Calculated properties

Within DD-PBE0 on HSE06 geometries, Cl on C's site next to P on Si's site in 4H-SiC (P63mc) (4H polytype, charge -1, spin 1/2, on the hexagonal site of C and the quasi-cubic site of Si, about C1 symmetry, nucleus: Si with 3 C at 1.83 to 1.84 Å and 1 Cl at 2.41 Å, with the most spin) (remark: the isotropic part lacks core polarization) is found to have an isotropic ²⁹Si hyperfine coupling a of -81.2 MHz and an axial ²⁹Si hyperfine coupling b (A∥ = a + 2b) of -39.1 MHz.